monoclinic La4AgTe3 (P2/c) by Boltzmann equation in r2SCAN (remark: without scattering by electrons; metallic, and in good metals electrons carry most of the heat; the lattice part leaves out scattering by electrons, so may be too high) → ratio of the lattice thermal conductivity in r2SCAN at 300 K in the best direction to that in the worst 1.12, lattice thermal conductivity in r2SCAN at 300 K in the worst direction 7.53 W/(m K), mean lattice thermal conductivity at 300 K by the Boltzmann equation in r2SCAN 7.84 W/(m K)